First-principles data

- FeRh4Si2 in R-3m, (10-11) surface, 6.9 Å film: vdW-DF-C09 work function 4.41 eV
- Ti3Ru3Ni2Al2 in Amm2, (010) surface, 8.3 Å film: hybrid DFT (HSE06) work function 4.58 eV
- orthorhombic ordered Ta₀.₂₅Nb₀.₇₅O₂ in Immm, (001) face, 3.5-Å-thick slab: optPBE-vdW work function 5.63 eV
- ScRh6Ga5 in Cmmm, (010) surface, 12.8 Å film: r2SCAN+SOC work function 4.93 eV
- Sb₂SSeTe, substitutional Ge on the Sb site (site 4 of 6) in a sheet, 1 in every 18 substituted: DFT (r2SCAN) (remark: doubtful: the cells may differ in a second way, such as a distortion that only some of them made, so their differences needn't come from the stated change) work function 5.66 eV
- ZrAgZn2 in Fm-3m, (110) surface, 6.8 Å film: DFT (r2SCAN) work function 4.30 eV
- tetragonal MgYSc₄ in P4/mmm, (101) face, 9.6-Å-thick slab: HSE03 work function 3.09 eV
- Pd₃Te, (110)-oriented film, approximately 14 Å thick, with Pt on the outermost Pd sites: MS-B86bl (remark: doubtful: the cells may differ in a second way, such as a distortion that only some of them made, so their differences needn't come from the stated change) work function 4.41 eV